Calculated properties

Z-phase TaCrN [#129] by HISS => lowest optical phonon at the zone centre (negative if imaginary) 118.4 cm⁻¹
Ge<sub>2</sub>SiC [#115], at 6 GPa by SOGGA11 => volume 15.5 Å³/atom